r2SCAN+rVV10 predicts that a Cr-on-Mo substitution in MoNbTa6 in Cmmm (1 out of 4) has a mean density of states in a window of roughly ±0.4 eV centred on E_F of 1.209 states/eV per atom.
EAM (force field) gives the Co2Ni8Pt(001) surface in C2/m (5.4-Å-thick slab) a specific surface energy of 2.26 J m⁻².